R-niobium pentoxide, +1% uniaxial strain along [010] by DD-r2SCANH -> theoretical band gap 4.41 eV [experimental value: unstrained Nb2O5 (amorphous): band gap = 3.4 eV]
B2 Ni1 Pt1 in Pmn2_1 by PET-OMat-S (machine-learned potential) -> bulk modulus 203 GPa
Heusler Ni$_{2}$CuSb by PBEsol+DMFT -> theoretical band gap 0.00 eV
monoclinic HfMnAu$_{4}$ in No. 12, +3% shear strain between [010] and [100] by DFT-PBEsol (remark: without LO-TO splitting) -> highest zone-center phonon 195 cm-1
rhombohedral AlP$_{3}$ in No. 166 by optPBE-vdW -> elastic constant C33 92.22 GPa, elastic constant C44 22.13 GPa, Poisson's ratio (Hill average) 0.261, longitudinal speed of sound in a polycrystal 6.419 km/s, transverse speed of sound in a polycrystal 3.651 km/s, elastic Debye temperature 464.3 K
ZnInAsTe in R3m by DFT (r2SCAN) -> formation energy -0.47 eV/atom
orthorhombic KTlGeCl$_{5}$Br in No. 44, on the lattice of RbTlGeCl5Br by DD-RSH-CAM -> theoretical smallest direct gap 4.350 eV
monoclinic CoAl$_{7}$ in No. 10 by DFT-PBEsol (remark: without LO-TO splitting) -> highest zone-center phonon 413 cm-1
orthorhombic InAl$_{2}$PAs$_{2}$ in No. 71 by r2SCAN+SOC -> volume 19.0 Å³/atom
half-Heusler GdPdSb by DFT (r2SCAN) -> volume 24.2 Å³/atom
CsNaC2 in Pmmn by DFT-PBEsol -> theoretical band gap 3.42 eV
orthorhombic SrAg$_{2}$GeSi in No. 42 by DFT (r2SCAN) -> density of states within about 0.4 eV of the Fermi level 0.304 states/eV per atom
tetragonal Ba$_{4}$Zn in No. 87 by hybrid DFT (HSE06) -> theoretical band gap 0.00 eV
cubic MgPt$_{6}$Cu in No. 225 by DFT-PBEsol -> shear modulus (Hill average) 87.44 GPa, Young's modulus (Hill average) 233.3 GPa, elastic constant C11 314.7 GPa, elastic constant C12 193.8 GPa, elastic constant C44 112.0 GPa, Poisson's ratio (Hill average) 0.334
Sr3BN3 in P4/mmm by r2SCAN+SOC (remark: doubtful) -> hole mass (harmonic mean over directions) 0.616 m_e
wulfenite (lead molybdate) in No. 88, at 3 GPa by DFT (LDA) -> theoretical band gap 2.46 eV